Computed values

compound & space group & system & method & remark & result \\
\hline
initially bare amorphous HfO2, after adsorbing 0.8 HF per nm² & - & 1.20 nm² cell & r2SCAN+rVV10 & from a provisional projection; one patch of a glass that a learned potential made & mean H-O ICOHP (added H bonded to 1 O) -9.29 eV; mean H-O bond order ICOBI (added H bonded to 1 O) 0.79 \\
Al$_{8}$Mo$_{3}$ intermetallic & C2/m & Al self-interstitial, cell with β = 101° & PBEsol + dilute-defect thermodynamics & not checked against measurements; a host atom left its site as it relaxed; may not be converged with the cell's size & effective formation energy at low temperature (stoichiometric crystal) 3.70 eV \\
molybdenum phosphide MoP & P$\bar{6}$m2 & vacancy-mediated migration of Ru, on Mo's site, paired with a vacancy of Mo & DFT (r2SCAN) & this method missed its lab check; a structure wasn't relaxed in its final electronic state; a saddle isn't fully relaxed & activation energy of diffusion at a fixed vacancy concentration 3.71 eV \\
the reaction CHNH2* → CNH2* + H* on Hf/N-terminated HfN(100) & - & - & harmonic transition-state theory on RPBE//rev-vdW-DF2 & the program warned about an electronic state & log10 of the forward rate constant in s⁻¹ (200 °C) -0.4; log10 of the forward rate constant in s⁻¹ (300 °C) 1.9; log10 of the forward rate constant in s⁻¹ (400 °C) 3.6; log10 of the backward rate constant in s⁻¹ (300 °C, per site at unit coverages) 5.0 \\
c-BN & - & substitutional O impurity at the N site paired with a vacant B site, charge -2, atom: N with 3 B at 1.46 to 1.47 Å, 1.7 Å from the defect & DFT (r2SCAN) & - & Bader charge of N (ground state) -2.20 e; change in the Bader charge of N (from the perfect crystal) -0.01 e \\
Al & Fm$\bar{3}$m & interstitial oxygen at an intrinsic stacking fault on the (111) plane & r2SCAN (VASP) & not checked against measurements & segregation energy (on the lowest site in the fault, negative if bound) -0.001 eV \\
α-quartz SiO2 & P3221 & As on Si's site next to B on Si's site, charge +1, spin 1/2, about C1 symmetry, nucleus: B with 4 O at 1.38 to 1.51 Å, part of the defect, 1.49 Å from the atom with the most spin & PBEsol on HSE06 geometries & HSE06, which gave the structure, may spread the hole too far & isotropic ¹¹B hyperfine coupling a -13.6 MHz; axial ¹¹B hyperfine coupling b (A∥ = a + 2b) -2.17 MHz; quadrupole coupling eQVzz/h of ¹¹B -1.03 MHz; net spin on the atom (in its Voronoi cell) -0.011 electrons \\
am-InGaZnO$_{4}$ & - & O atom (bonded to 2 In, 1 Ga and 1 Zn; to 3 In, 1 Ga and 1 Zn without the defect; 2.33 Å from the defect) at an O vacancy (charge +2; the missing O was bonded to 3 In and 1 Ga; nearest metals Ga at 2.1 Å, In at 2.3 Å, In at 2.4 Å, In at 2.5 Å and Zn at 3.1 Å) & DFT (r2SCAN) & not checked against measurements; a learned potential made the glass; includes a lasting rearrangement of the glass; without the cell's charged background, about 0.2 eV higher per unit of positive charge; with the core hole its sign may differ & initial-state O 1s binding-energy shift (relative to its element's mean in the defect-free film) 0.31 eV; initial-state O 1s binding-energy shift (relative to the same atom without the defect) 0.22 eV \\